Computed values

Task: estimate the PBEsol at r2SCAN's lattice result for the Be_Ga–S_As complex in ZB GaAs (charge 0, C3v symmetry).
Answer: Be-S bond distance at the defect in the 64-site cell with one k-point 2.251 Å